First-principles data

Formula & Space group & System & Method & Remark & Result & measured \\
\hline
YNbSe$_{4}$ & C2/c & +2.25% biaxial strain in (100), no Poisson relaxation & r2SCAN & - & calculated smallest direct gap 0.568 eV & - \\
Ba$_{6}$Cu$_{5}$O$_{15}$ & R32 & - & PBEsol+DMFT & - & calculated E$_{g}$ 0.00 eV & - \\
ScRhCoSi$_{2}$ & I$\bar{4}$m2 & - & PBEsol & doubtful: it relaxed to a cell whose proportions differ from the given one's by over 8% & cell volume per atom 14.3 Å³ per atom & - \\
B-Ta$_{2}$O$_{5}$ & C2/c & - & G0W0+BSE & - & lowest direct exciton binding energy 0.491 eV; optical gap (lowest bright exciton) 4.375 eV; 589 nm refractive index with excitonic contributions included 2.407 & Ta2O5 (phase not stated): refractive index = 2.28 (at 400 nm) \\
SrIn2As2 & R-3m & on the lattice of SrAl2As2 & PBEsol & doubtful: the gap is so narrow that the bands may be inverted & directionally averaged hole effective mass (harmonic mean) 0.067 m0 & - \\
ZrSSe & P6$_{3}$mc & at the lattice parameters of SnSSe & r2SCAN & - & calculated smallest direct gap 1.546 eV & - \\
K2UO4 & Cmmm & - & GAM & doubtful & directionally averaged hole effective mass (harmonic mean) 5.463 m0 & - \\
PtAgCu$_{2}$Al$_{6}$ & P3m1 & - & PBEsol & - & bulk modulus B$_{0}$ 120 GPa & - \\
Nb$_{2}$CrSi$_{6}$ & C222 & - & r2SCAN & - & cell volume per atom 13.7 Å³ per atom & - \\
Fe8P2Sb5As & Cm & - & HISS & - & density of states within about 0.4 eV of the Fermi energy 0.228 states/eV per atom; spin polarization P close to the Fermi level 39.11 %; largest on-site spin moment 2.614 Bohr magnetons & - \\
GaAl3PAs3 & P3m1 & - & HSE06 & - & calculated smallest direct gap 2.175 eV & - \\
MgCdHg$_{4}$S$_{6}$ & Cm & uniaxially strained by -1.6% along [100] & HSE06 & - & unit-cell edge length a 7.084 Å; b-axis length 12.56 Å; cell parameter along the c axis 6.811 Å; density 6.198 g/cm³; mean nearest-neighbour distance 2.511 Å; shortest bond length from S to its first coordination sphere 2.449 Å & - \\
MnNiZn6 & I4/mmm & at 6 GPa & PET-OMat-S (machine-learned potential) & doubtful & cell volume per atom 12.6 Å³ per atom & - \\
MgHf$_{4}$N$_{5}$ & Immm & at the lattice parameters of MgTi$_{4}$N$_{5}$ & r2SCAN & - & mean nearest-neighbour distance 2.099 Å; mean bond length between the Hf site and its 6 nearest neighbours 2.127 Å & - \\
InGa5P2Bi4 & P3m1 & - & MACE-MPA-0 (machine-learned potential) & - & isotropic shear modulus μ (Hill approximation) 13.08 GPa; polycrystalline Young's modulus (Hill) 35.76 GPa; single-crystal elastic constant C11 57.75 GPa; single-crystal elastic constant C12 35.31 GPa; single-crystal elastic constant C13 34.92 GPa; single-crystal elastic constant C33 84.68 GPa & - \\
LaZn$_{4}$Ga$_{2}$ & Cmmm & - & PET-OMat-S (machine-learned potential) & without LO-TO splitting & highest-frequency Γ mode without LO–TO splitting 211 cm-1 & - \\
W3Pb & Pm-3n & +1.5% biaxial strain in the (111) plane & r²SCAN+rVV10 & - & cell volume per atom 17.2 Å³ per atom & - \\
NaLiTa2O6 & R3 & R3 order with 46% unlike pairs & r²SCAN+D3(BJ) & - & calculated E$_{g}$ 5.13 eV & - \\
cubic perovskite BaTiO$_{3}$ & - & shear strain of +3% between the [001] and [110] directions & GW (G0W0 from PBE) & - & calculated E$_{g}$ 2.95 eV & unstrained BaTiO3 (Pm-3m): band gap = 3.41 eV (thermal gap from high-temperature equilibrium conductivity (above 600 C), conductivity minimum vs PO2) \\
Fr3RbBrCl3 & Amm2 & - & mBEEF & - & heat of formation -2.16 eV per atom & - \\
HfZr$_{5}$C$_{6}$ & C2/m & - & r2SCAN & - & cell volume per atom 13.0 Å³ per atom & - \\
La$_{4}$RhAg$_{2}$In & R$\bar{3}$m & - & rMS-RPBEl & doubtful: it includes the strain energy of another functional's geometry & heat of formation -0.48 eV per atom & - \\
HfZrNi$_{2}$Si$_{4}$ & P4mm & - & r2SCAN & - & unit-cell edge length a 3.676 Å; cell parameter along the c axis 8.865 Å; density 6.922 g/cm³; mean nearest-neighbour distance 2.484 Å; shortest bond length from Zr to its first coordination sphere 2.784 Å; longest Zr–neighbour distance in the first coordination sphere 2.985 Å & - \\
Yb$_{4}$As$_{2}$O & I4/mmm & - & r2SCAN & - & threshold energy for strong absorption (10 per micrometer) 2.378 eV; reflectance at 589 nm 27.25 %; 589 nm refractive index 3.155; extinction coefficient k at 589 nm 0.289; 193 nm refractive index 1.695; extinction coefficient k at 193 nm 1.615 & - \\
Ni$_{4}$Au$_{2}$CuAgPb$_{8}$ & C2/m & - & r²SCAN+SOC & - & density of states within about 0.4 eV of the Fermi energy 0.550 states/eV per atom & - \\
Na2PdBr6 & R-3 & - & PET-MAD-S 1.6+D3(BJ) (machine-learned potential) & - & isotropic shear modulus μ (Hill approximation) 8.82 GPa; polycrystalline Young's modulus (Hill) 22.93 GPa; single-crystal elastic constant C11 36.42 GPa; single-crystal elastic constant C12 14.58 GPa; single-crystal elastic constant C13 14.23 GPa; single-crystal elastic constant C33 20.42 GPa & - \\
Cu4In4Se7S & Imm2 & - & WC & doubtful: it includes the strain energy of another functional's geometry & heat of formation -0.38 eV per atom & - \\
Pt$_{7}$Pd & Fm$\bar{3}$m & - & EAM (force field) & - & bulk modulus B$_{0}$ 285 GPa & - \\
Mg$_{2}$Ge$_{2}$SbPAs$_{2}$ & P1 & at the lattice parameters of Mg$_{2}$Sn$_{2}$SbPAs$_{2}$ & HSE06 & - & mean nearest-neighbour distance 2.561 Å; mean bond length between the Ge site and its 4 nearest neighbours 2.548 Å & - \\
LiAgAlGaS$_{4}$ & I$\bar{4}$ & - & PET-OMat-S (machine-learned potential) & - & single-crystal elastic constant C44 30.23 GPa; VRH Poisson's ratio 0.318; v$_{L}$ (polycrystal) 4.900 km/s; polycrystalline transverse sound velocity 2.533 km/s; θ$_{D}$ from elastic constants 305.6 K & - \\
Na2UO4 & Cmmm & - & LDA+U & - & softest optical mode frequency at q = 0 (negative if unstable) 81.86 cm-1 & - \\
Ag$_{12}$Ga$_{3}$Sn & P4/mmm & - & PET-OMat-S (machine-learned potential) & - & cell volume per atom 18.0 Å³ per atom & - \\